Computed values

Formula & Theory & Remark & Electronic dielectric constant & Static dielectric constant ε$_0$ \\
\hline
amorphous La95Zr5 oxide & r2SCAN+rVV10 & a learned potential made the glass & 4.29 & 25.5 \\